{"formula": "BeLaBO4", "sg": "I-4", "xc": "r2SCAN", "E_f [eV/atom]": -3.11}